Calculated properties

Formula & Symmetry & Case & Method & Remark & net spin moment [μB per atom] \\
\hline
TiTaMnNi & F-43m & on the lattice of TiTaMnIr & DFT-PBEsol & - & 0.00 \\
Na3MnH6 & R-3 & - & TASK & - & 0.40 \\
SrVF6 & R-3m & -1% biaxial strain in the (11-20) plane & r²SCANh & - & 0.12 \\
Mg3MnFe2Pt6 & Cmmm & - & PBEsol+SOC & not the ground state & 0.94 \\
AgMn2GaSe4 & I-42m & - & DFT-r2SCAN & not the ground state & 1.25 \\
MgMnPt2 & Pmmm & at 1.5 GPa & DFT-PBEsol & - & 0.00 \\
MnGa & P2_13 & at 15 GPa & PBEsol+SOC & - & 1.04 \\
Ag2RuBr6 & R-3 & - & optB88-vdW & - & 0.22 \\